1. initially bare α-Al2O3(1-102), after replacing 12.3 O per nm² by S, periodic surface cell, 1.22 nm² in area: r²SCAN+rVV10 (remark: a rebuilt layer, which a real surface needn't reach; from a provisional projection) mean S-Al ICOHP (added S bonded to 3 Al) -4.84 eV, mean S-Al bond order ICOBI (added S bonded to 3 Al) 0.66